First-principles data

DFT (r2SCAN) gives Hg5SSeTe3 (R3m) (+2% [0001] uniaxial strain, lateral dimensions fixed) (remark: without LO-TO splitting) a highest-frequency Γ mode without LO–TO splitting of 233 cm^-1.
r²SCAN+D3(BJ) predicts that InAl3AsSb3 (Cm) (remark: doubtful) has a mean clamped-ion dielectric constant of 10.72 and a static refractive index n(0) averaged over directions of 3.275.